Calculated properties

crystal; system; method; remark; result
thermal ALD of CoSi2 on Co/Si-terminated CoSi2(110) from CoH(PF3)4, then Si2H6; doses: 10 Pa for 2 s then 100 Pa for 10 s, with 5 s purges; a mean-field microkinetic model on r²SCAN+rVV10//rev-vdW-DF2 (worse than guessing on published processes); "this model missed its lab check; growth from the precursor alone may be false; some by-products' volatility is assumed; no growth of CoSi2; that may be false, as this functional puts deposition too far uphill"; "net Co atom uptake per ALD cycle at 200 °C 0.00 atoms/nm²; net Si atom uptake per ALD cycle at 200 °C 0.00 atoms/nm²; net Co atom uptake per ALD cycle at 400 °C 0.00 atoms/nm²; net Si atom uptake per ALD cycle at 400 °C 0.00 atoms/nm²"
thermal ALD of CoSi on Co/Si-terminated CoSi(100) from Co(iPr-amd)2, then SiH2I2; doses: 10 Pa for 2 s then 100 Pa for 10 s, with 5 s purges, iPr-amd: N,N'-diisopropylacetamidinate; a mean-field microkinetic model on rev-vdW-DF2 (worse than guessing on published processes); "this model missed its lab check; growth from the precursor alone may be false; the precursor already loosens a ligand as it lands; the model has no sink for the precursor's carbon, so any that stays limits growth; some by-products' volatility is assumed; no growth of CoSi, with solid Si3N4 favoured; that may be false, as this functional puts deposition too far uphill; not yet steady"; "net Co atom uptake per ALD cycle at 100 °C 0.045 atoms/nm²; net Si atom uptake per ALD cycle at 100 °C 0.090 atoms/nm²"